DFT results

Compound; Space group; Theory; Result
orthorhombic CaF11Sn2; Ibam, #72; r2SCAN meta-GGA; "per-atom electron population of the occupied Sn(5s) states 0.5; occupied Sn 5s band center relative to the valence band maximum -5.94 eV; per-atom electron population of the occupied Sn(5p) states 0.6; occupied Sn 5p band center relative to the valence band maximum -3.35 eV; per-atom electron population of the occupied F(2p) states 5.6; occupied F 2p band center relative to the valence band maximum -1.69 eV"
triclinic Ag2BaSSe3Ti; P1, #1; r²SCAN+rVV10; "per-atom electron population of the occupied Se(4p) states 4.9; occupied Se 4p band center relative to the valence band maximum -3.03 eV; per-atom electron population of the occupied S(3p) states 4.9; occupied S 3p band center relative to the valence band maximum -3.51 eV"
trigonal Ag3Ga7Mg; P3m1, #156; r2SCAN meta-GGA; "per-atom electron population of the occupied Ag(4d) states 9.8; Ag 4d-band center vs. E_F (occupied states) -5.31 eV; per-atom electron population of the occupied Ga(4s) states 1.3; Ga 4s-band center vs. E_F (occupied states) -5.65 eV; per-atom electron population of the occupied Ga(4p) states 2.1; Ga 4p-band center vs. E_F (occupied states) -3.83 eV"
trigonal Al2HfMgPt2; P-3m1, #164; r2SCAN meta-GGA; "per-atom electron population of the occupied Hf(5d) states 3.1; Hf 5d-band center vs. E_F (occupied states) -2.84 eV; per-atom electron population of the occupied Pt(5d) states 9.0; Pt 5d-band center vs. E_F (occupied states) -4.05 eV; per-atom electron population of the occupied Al(3p) states 2.5; Al 3p-band center vs. E_F (occupied states) -3.56 eV"